orthorhombic HfVN2 (Pmmn, No. 59) by PET-OMat-S (machine-learned potential) (remark: not the ground state; without LO-TO splitting) => highest optical phonon frequency at Γ 598 cm⁻¹
tetragonal CuAg2Al (I4/mmm, No. 139), keeping the CuAg2In lattice by DFT-PBEsol (remark: without LO-TO splitting) => highest optical phonon frequency at Γ 192 cm⁻¹
rhombohedral ordered Mg0.6Cd0.4O (R-3m, No. 166) by DFT (r2SCAN) (remark: without LO-TO splitting) => highest optical phonon frequency at Γ 622 cm⁻¹
trigonal BaMgLi2V2O8 (P-3, No. 147) by PET-OMAD-S (machine-learned potential) (remark: without LO-TO splitting) => highest optical phonon frequency at Γ 864 cm⁻¹
tetragonal YNbGa (P4/nmm, No. 129) by PET-MAD-S 1.6 (machine-learned potential) (remark: without LO-TO splitting) => highest optical phonon frequency at Γ 205 cm⁻¹
tetragonal Cs2RhClBr5 (I4mm, No. 107) by DFT (r2SCAN) (remark: without LO-TO splitting) => highest optical phonon frequency at Γ 290 cm⁻¹
triclinic ordered TcAs1.5P2.5 (P1, No. 1), keeping the Mn2As3P5 lattice by DFT (r2SCAN) (remark: without LO-TO splitting) => highest optical phonon frequency at Γ 529 cm⁻¹
trigonal diindium selenide (P-3m1, No. 164) by SevenNet-0 (machine-learned potential) (remark: without LO-TO splitting) => highest optical phonon frequency at Γ 121 cm⁻¹
B2NP (I-42d) by DFT-PBEsol (remark: without LO-TO splitting) => highest optical phonon frequency at Γ 924 cm⁻¹
WNi3 (I4/mmm) by hybrid DFT (HSE06) (remark: without LO-TO splitting) => highest optical phonon frequency at Γ 277 cm⁻¹
monoclinic ordered ZnGa0.5Al0.5 (C2/m, No. 12), at 4 GPa by HISS (remark: without LO-TO splitting) => highest optical phonon frequency at Γ 282 cm⁻¹
Zn2OS (Cm) by SevenNet-l3i5 (machine-learned potential) (remark: without LO-TO splitting) => highest optical phonon frequency at Γ 451 cm⁻¹
chalcopyrite copper aluminium ditelluride, -0.8% isotropic strain within the (001) plane by PET-OMat-S (machine-learned potential) (remark: without LO-TO splitting) => highest optical phonon frequency at Γ 312 cm⁻¹
monoclinic NbOClBr2 (C2, No. 5) by HSE06+D3(BJ) (remark: without LO-TO splitting) => highest optical phonon frequency at Γ 696 cm⁻¹
tetragonal Ta2NbC2Si (I4mm, No. 107) by DFT (r2SCAN) (remark: without LO-TO splitting) => highest optical phonon frequency at Γ 653 cm⁻¹
tetragonal CoRh4Al5 (P4/m, No. 83) by MACE-MPA-0 (machine-learned potential) (remark: without LO-TO splitting) => highest optical phonon frequency at Γ 344 cm⁻¹